Computed values

1. SnPbSe2 (P4/mmm): r2SCAN formation energy from the elements -0.5 eV/atom
2. orthorhombic Tl<sub>2</sub>BeSiTe<sub>4</sub> (Fmm2, #42): r2SCAN formation energy from the elements -0.3 eV/atom
3. tetragonal Al<sub>2</sub>Rh<sub>3</sub>Mo (P4/mmm, #123): MACE-MPA-0 (machine-learned potential) (remark: without LO-TO splitting) ω<sub>max</sub>(Γ) 352 cm⁻¹
4. Ga7N5P2 (R3m): PET-OMat-S (machine-learned potential) (remark: without LO-TO splitting) ω<sub>max</sub>(Γ) 637 cm⁻¹